Formula & Space group & Functional & Remark & Incompressibility [GPa] \\
\hline
Rb$_{2}$SeCl$_{4}$I$_{2}$ & I4/m & DFT-PBEsol & - & 10 \\
Mn$_{4}$SSe$_{3}$ & Cm & MACE-MPA-0 (machine-learned potential) & not the ground state & 38 \\
LaSH & P6$_{3}$/mmc & PET-OMat-S (machine-learned potential) & - & 78 \\
NbRuCo2 & P4/mmm & DFT-PBEsol & - & 272 \\
MoAl$_{2}$ & Cmmm & HSE12s & - & 157 \\
YZn$_{6}$Sb & P4/mmm & DFT-PBEsol & - & 69 \\
Cd$_{3}$Zn$_{5}$S$_{8}$ & P3m1 & PET-OMat-S (machine-learned potential) & - & 61 \\
Rb3CuI2 & Immm & DFT-PBEsol & - & 10 \\
In$_{2}$GaAl$_{2}$As$_{5}$ & Imm2 & DFT-PBEsol & - & 64 \\
Y$_{4}$AgZn & P4/mmm & MACE-MPA-0 (machine-learned potential) & - & 49 \\
Sr$_{2}$HfTe$_{4}$ & Pbam & SevenNet-l3i5+D3(BJ) (machine-learned potential) & - & 38 \\
YInS$_{2}$ & R$\bar{3}$m & DFT (r2SCAN) & - & 47 \\
Sc2InAl2N5 & R-3m & PET-MAD-S 1.6 (machine-learned potential) & - & 221 \\
CdZn$_{3}$Se$_{3}$Te & P3m1 & optPBE-vdW & - & 47 \\
ZnAsS$_{3}$ & C2/m & rVV10 & - & 35 \\
Ti$_{3}$Te$_{4}$ & R$\bar{3}$m & rVV10 & - & 35 \\